Calculated properties

compound & space group & method & result \\
\hline
Ag2Ca2Sn & C2/c, #15 & r2SCAN meta-GGA & mean Bader basin volume V_Bader of Ca 15.2 Å³; mean Bader basin volume V_Bader of Ag 28.1 Å³; mean Bader basin volume V_Bader of Sn 37.0 Å³ \\
Ca3Pd8Sr & R3m, #160 & r2SCAN meta-GGA & mean Bader basin volume V_Bader of Sr 17.5 Å³; mean Bader basin volume V_Bader of Ca 13.7 Å³; mean Bader basin volume V_Bader of Pd 21.4 Å³ \\
BrClCu & Cm, #8 & r²SCAN+U+rVV10 & mean Bader basin volume V_Bader of Cu 11.6 Å³; mean Bader basin volume V_Bader of Br 30.3 Å³; mean Bader basin volume V_Bader of Cl 27.2 Å³ \\
CuLa2Ru & Amm2, #38 & r2SCAN meta-GGA & mean Bader basin volume V_Bader of La 23.8 Å³; mean Bader basin volume V_Bader of Ru 26.3 Å³; mean Bader basin volume V_Bader of Cu 21.2 Å³ \\
O2V & Pnma, #62 & r²SCAN+U & mean Bader basin volume V_Bader of V 8.0 Å³; mean Bader basin volume V_Bader of O 16.5 Å³ \\
Ga5O14Y3Zr & P321, #150 & r2SCAN meta-GGA & mean Bader basin volume V_Bader of Y 13.0 Å³; mean Bader basin volume V_Bader of Ga 8.2 Å³; mean Bader basin volume V_Bader of Zr 9.9 Å³; mean Bader basin volume V_Bader of O 13.8 Å³ \\
CdF6U & Fm-3m, #225 & r²SCAN+U & mean Bader basin volume V_Bader of Cd 14.5 Å³; mean Bader basin volume V_Bader of U 17.8 Å³; mean Bader basin volume V_Bader of F 17.6 Å³ \\
GaP3Te4Y8 & R-3m, #166 & r²SCAN+rVV10 & mean Bader basin volume V_Bader of Y 16.2 Å³; mean Bader basin volume V_Bader of Ga 34.1 Å³; mean Bader basin volume V_Bader of P 32.2 Å³; mean Bader basin volume V_Bader of Te 39.5 Å³ \\
MgFe4Ge6 & I-42m & r2SCAN meta-GGA & mean Bader basin volume V_Bader of Mg 6.6 Å³; mean Bader basin volume V_Bader of Fe 12.6 Å³; mean Bader basin volume V_Bader of Ge 18.4 Å³ \\
Fe6P4Ti & P-6m2, #187 & r2SCAN meta-GGA & mean Bader basin volume V_Bader of Ti 9.9 Å³; mean Bader basin volume V_Bader of Fe 10.0 Å³; mean Bader basin volume V_Bader of P 14.5 Å³ \\
AuGa3Sc4 & P4/mmm, #123 & r2SCAN meta-GGA & mean Bader basin volume V_Bader of Sc 11.9 Å³; mean Bader basin volume V_Bader of Au 28.0 Å³; mean Bader basin volume V_Bader of Ga 25.2 Å³ \\
Au4Mg2SnY & R-3m, #166 & r2SCAN meta-GGA & mean Bader basin volume V_Bader of Y 15.1 Å³; mean Bader basin volume V_Bader of Mg 6.3 Å³; mean Bader basin volume V_Bader of Au 28.5 Å³; mean Bader basin volume V_Bader of Sn 21.2 Å³ \\
C4H11NO4 & Pca21, #29 & r²SCAN+rVV10 & mean Bader basin volume V_Bader of C 7.8 Å³; mean Bader basin volume V_Bader of H 4.7 Å³; mean Bader basin volume V_Bader of O 16.1 Å³; mean Bader basin volume V_Bader of N 8.6 Å³ \\
CoGa3Zr3 & C2/m, #12 & r2SCAN meta-GGA & mean Bader basin volume V_Bader of Zr 16.1 Å³; mean Bader basin volume V_Bader of Co 15.7 Å³; mean Bader basin volume V_Bader of Ga 20.5 Å³ \\
BiPd6Pt & P4/mmm, #123 & r2SCAN meta-GGA & mean Bader basin volume V_Bader of Pd 15.4 Å³; mean Bader basin volume V_Bader of Pt 17.6 Å³; mean Bader basin volume V_Bader of Bi 17.8 Å³ \\
Cs6I5 & C2/m, #12 & r²SCAN+rVV10 & mean Bader basin volume V_Bader of Cs 47.5 Å³; mean Bader basin volume V_Bader of I 65.3 Å³ \\
Cl8Li2MnNp & P2/m, #10 & r²SCAN+U & mean Bader basin volume V_Bader of Li 3.9 Å³; mean Bader basin volume V_Bader of Mn 11.6 Å³; mean Bader basin volume V_Bader of Np 18.3 Å³; mean Bader basin volume V_Bader of Cl 31.7 Å³ \\
MoO2(HPO4)·H2O & P21/m & r²SCAN+rVV10 & mean Bader basin volume V_Bader of Mo 9.0 Å³; mean Bader basin volume V_Bader of H 1.7 Å³; mean Bader basin volume V_Bader of P 2.8 Å³; mean Bader basin volume V_Bader of O 16.5 Å³ \\
CuHf4Mn3 & Pmmm, #47 & r2SCAN meta-GGA & mean Bader basin volume V_Bader of Hf 16.2 Å³; mean Bader basin volume V_Bader of Mn 18.3 Å³; mean Bader basin volume V_Bader of Cu 18.3 Å³ \\
Fe3MnNi6 & P21/m, #11 & r2SCAN meta-GGA & mean Bader basin volume V_Bader of Mn 10.4 Å³; mean Bader basin volume V_Bader of Fe 10.6 Å³; mean Bader basin volume V_Bader of Ni 11.7 Å³ \\
SrMg2RhZn & P4/mmm & r2SCAN meta-GGA & mean Bader basin volume V_Bader of Sr 22.8 Å³; mean Bader basin volume V_Bader of Mg 11.5 Å³; mean Bader basin volume V_Bader of Rh 49.6 Å³; mean Bader basin volume V_Bader of Zn 25.6 Å³ \\
CaPRu2Si & I4mm, #107 & r2SCAN meta-GGA & mean Bader basin volume V_Bader of Ca 12.7 Å³; mean Bader basin volume V_Bader of Ru 18.6 Å³; mean Bader basin volume V_Bader of Si 14.1 Å³; mean Bader basin volume V_Bader of P 17.6 Å³ \\
RbFeS2 & C2/c & r²SCAN+rVV10 & mean Bader basin volume V_Bader of Rb 27.8 Å³; mean Bader basin volume V_Bader of Fe 11.5 Å³; mean Bader basin volume V_Bader of S 32.5 Å³ \\
GeMg4Pd2Si & P-6m2, #187 & r2SCAN meta-GGA & mean Bader basin volume V_Bader of Mg 6.7 Å³; mean Bader basin volume V_Bader of Pd 32.4 Å³; mean Bader basin volume V_Bader of Ge 24.4 Å³; mean Bader basin volume V_Bader of Si 23.9 Å³ \\